formula  space group  method  remark  net spin moment [Bohr magnetons per atom]
BaIrSi  P213  r²SCAN  -  0.0
tetragonal CeAsO  I4/mmm  r²SCAN  the magnetic order is undecided  0.2